Simulation summary

Formula  Space group  System  Theory  Remark  Result
hexagonal Mn₄Ni₃Cu₃Si₂  P6̄m2  pair: Cu Ni  PET-OMATPES, in a cluster expansion on structures that the potential relaxed and DFT didn't  -  disordering temperature by a learned potential's cluster expansion 200 K; temperature of full disorder by a learned potential's cluster expansion 220 K; share of antisites at 1000 K by a learned potential's cluster expansion 50 %; ordering energy by a learned potential's cluster expansion 7 meV per atom
CdMoO3(SeO3)  P21  -  HSE06  -  calculated least direct gap 4.90 eV
trigonal LiCeCuP₂  P3m1  -  r2SCAN  -  calculated band gap 0.55 eV
ErScIr4Si4  P4mm  -  PBE  4f moments left out  net magnetic moment 0.00 μB per atom